Simulation summary

- CaMnFeNbN4 (P-421m): HSE calculated band-gap energy 0.28 eV
- ZnBe4Te5 (I-4): r²SCAN+rVV10 calculated band-gap energy 2.37 eV